crystal  symmetry  functional  hyperbolic spectral bandwidth Δ(ħω) [eV]  average interband ε₂ between 800 and 2500 nm
monoclinic Ni4PdSe8  #12  DFT-r2SCAN  0.00  39